At the DFT-PBEsol level, ZnNiO2 [Cm] shows a formation energy of -0.96 eV per atom.
According to r²SCAN+D3(BJ), Al4GaSb5 [I-4] (remark: doubtful: it includes the strain energy of another functional's geometry) has a formation energy of -0.20 eV per atom.
According to DFT-PBEsol, ZnCs4PAs [R3m] has a formation energy of -0.41 eV per atom.
At the DFT (LDA) level, In10GaSn [C2] (remark: doubtful: it includes the strain energy of another functional's geometry) shows a formation energy of 0.07 eV per atom.
At the DFT-PBEsol level, Al3Ga3P5As [P3m1] shows a formation energy of -0.45 eV per atom.
According to DFT-PBE, Pb3CdTe4 [R-3m] (remark: doubtful: it includes the strain energy of another functional's geometry) has a formation energy of -0.36 eV per atom.
According to DFT-r2SCAN, GeCu2O4 [I-42m] (remark: doubtful: it includes the strain energy of another functional's geometry) has a formation energy of -1.05 eV per atom.
According to MACE-MPA-0 (machine-learned potential), Sn2CuAuNi4 [R-3m] has a formation energy of -0.12 eV per atom.
At the PET-OMat-S (machine-learned potential) level, MoRuN2 [P3m1] shows a formation energy of 0.01 eV per atom.
According to MACE-MPA-0 (machine-learned potential), InSb [P4/mmm] has a formation energy of 0.08 eV per atom. In the lab, InSb (zincblende, F-43m) shows a formation enthalpy of -29.3 kJ/mol (298 K).
According to PBE+U, spinel GaMn2O4 has a formation energy of -2.06 eV per atom.
According to MS2, MoNbSe3Te [P3m1] (remark: doubtful: it includes the strain energy of another functional's geometry) has a formation energy of -0.66 eV per atom.
According to PBE+D3, SnMg2SiN4 [I-4] (remark: doubtful: it includes the strain energy of another functional's geometry) has a formation energy of -0.77 eV per atom.
According to AM05, RbCsF2 [P4/mmm] has a formation energy of -2.47 eV per atom.
At the DFT-PBE level, Pd2Ni2Si3Ge [Pm] shows a formation energy of -0.44 eV per atom.
According to PET-MAD-S 1.6 (machine-learned potential), Cs2AuSbBr6 [P4/mmm] has a formation energy of -1.23 eV per atom.